{"formula": "Pm-3m PdCu3(100) on Fm-3m CaO(100)", "xc": "r2SCAN+rVV10", "remark": "this method failed a lab check: work of separation", "work of interfacial separation [J m⁻²]": 1.02}
{"formula": "Ge4As2Te7 (0001)/rhombohedral InSe (0001) interface", "xc": "r2SCAN+rVV10", "work of interfacial separation [J m⁻²]": 0.29, "closest atomic contact across the interface [angstrom]": 3.97, "dipole-induced potential shift at the interface [eV]": -0.14}
{"formula": "CaWO4 (001)/InF3 (10-14) interface", "xc": "r2SCAN+rVV10", "work of interfacial separation [J m⁻²]": 1.13, "closest atomic contact across the interface [angstrom]": 2.15, "dipole-induced potential shift at the interface [eV]": -1.58}
{"formula": "YPd3 (100)/cubic GeTe (100) interface", "xc": "r2SCAN+rVV10", "remark": "this method failed a lab check: work of separation", "work of interfacial separation [J m⁻²]": 2.22}
{"formula": "P63/mmc NiAs(10-10) on R-3m CuRhO2(01-12)", "xc": "r2SCAN+rVV10", "remark": "this method failed a lab check: work of separation", "work of interfacial separation [J m⁻²]": 1.27}
{"formula": "Ta (110)/monazite-structured LaPO4 (001)", "xc": "r2SCAN+rVV10", "remark": "this method failed its lab check", "work of separation (WoS) [J m⁻²]": 1.24, "W_ad (capped at 2γ_metal) [J m⁻²]": 1.24, "contact angle [°]": 125}
{"formula": "Pt (001)/delafossite-structured PdCoO2 (01−12)", "xc": "r2SCAN+rVV10", "work of separation (WoS) [J m⁻²]": 2.34, "W_ad (capped at 2γ_metal) [J m⁻²]": 2.34, "contact angle [°]": 94, "interfacial distance [angstrom]": 1.92}
{"formula": "Cu (111)/Ru-terminated caesium chloride-structured RuSi (111)", "xc": "r2SCAN+rVV10", "work of separation (WoS) [J m⁻²]": 3.10, "W_ad (capped at 2γ_metal) [J m⁻²]": 3.10, "contact angle [°]": 48, "interfacial distance [angstrom]": 2.02}
{"formula": "Pm-3m NbRh3(111) on I41/amd SrCu2O2(100)", "xc": "r2SCAN+rVV10", "remark": "this method failed a lab check: work of separation", "work of interfacial separation [J m⁻²]": 2.11}
{"formula": "RuS2 (100)/Si (100) interface", "xc": "r2SCAN+rVV10", "work of interfacial separation [J m⁻²]": 1.75, "closest atomic contact across the interface [angstrom]": 2.40, "dipole-induced potential shift at the interface [eV]": -0.09}
{"formula": "Sr (001)/anti-CdI2-structured Ta2C (01−11)", "xc": "r2SCAN+rVV10", "work of separation (WoS) [J m⁻²]": 1.58, "W_ad (capped at 2γ_metal) [J m⁻²]": 0.84, "contact angle [°]": 0, "interfacial distance [angstrom]": 2.67}
{"formula": "Fm-3m HoAs(100) on Fddd RuGa2(010)", "xc": "r2SCAN+rVV10", "remark": "this method failed a lab check: work of separation", "work of interfacial separation [J m⁻²]": 1.89}
{"formula": "NaScO2 (10-14)/ScAlN2 (010) [wurtzite (10-10)] interface", "xc": "r2SCAN+rVV10", "work of interfacial separation [J m⁻²]": 1.33, "closest atomic contact across the interface [angstrom]": 2.16, "dipole-induced potential shift at the interface [eV]": -0.49}
{"formula": "AlInN2 (100) [wurtzite (11-20)]/As2Te3 (001) interface", "xc": "r2SCAN+rVV10", "work of interfacial separation [J m⁻²]": 1.19, "closest atomic contact across the interface [angstrom]": 1.84, "dipole-induced potential shift at the interface [eV]": -0.46}
{"formula": "Pm-3m LiTl(100) on R-3 CrGeTe3(0001)", "xc": "r2SCAN+rVV10", "remark": "this method failed a lab check: work of separation", "work of interfacial separation [J m⁻²]": 0.85}
{"formula": "Ru5Si3 (100)/BaTiSi3O9 (11-20) interface", "xc": "r2SCAN+rVV10", "remark": "this method failed a lab check: work of separation", "work of interfacial separation [J m⁻²]": 1.57}
{"formula": "Fe (110)/TiSi2 (010) (C54 type)", "xc": "r2SCAN+rVV10", "remark": "this method failed its lab check", "work of separation (WoS) [J m⁻²]": 3.61, "W_ad (capped at 2γ_metal) [J m⁻²]": 3.61, "contact angle [°]": 74}
{"formula": "TaRu (111)/Rb2PtC2 (10-10) interface", "xc": "r2SCAN+rVV10", "remark": "this method failed a lab check: work of separation", "work of interfacial separation [J m⁻²]": 1.41}
{"formula": "Zr5Te4 (100)/cubic GaN (110) interface", "xc": "r2SCAN+rVV10", "remark": "this method failed a lab check: work of separation", "work of interfacial separation [J m⁻²]": 0.58}
{"formula": "CuInSe2 (110)/CuInS2 (110) interface", "xc": "r2SCAN+rVV10", "work of separation (WoS) [J m⁻²]": 1.22, "minimum atom–atom separation across the interface [angstrom]": 2.23, "dipole-induced energy shift at the interface [eV]": 0.01}
{"formula": "Fdd2 Y3Ge5(011) on Cm InGa3N4(010) [wurtzite (11-20)]", "xc": "r2SCAN+rVV10", "remark": "this method failed a lab check: work of separation", "work of interfacial separation [J m⁻²]": 1.86}
{"formula": "NbTe4 (111)/In6WO12 (0001) interface", "xc": "r2SCAN+rVV10", "remark": "this method failed a lab check: work of separation", "work of interfacial separation [J m⁻²]": 0.47}
{"formula": "TaB2 (10-11)/trigonal La2O3 (01-11) interface", "xc": "r2SCAN+rVV10", "remark": "this method failed a lab check: work of separation", "work of interfacial separation [J m⁻²]": 1.26}
{"formula": "Immm Sr2PdO3(001) on P-6m2 InSe(0001)", "xc": "r2SCAN+rVV10", "work of interfacial separation [J m⁻²]": 0.37, "closest atomic contact across the interface [angstrom]": 3.29, "dipole-induced potential shift at the interface [eV]": -1.25}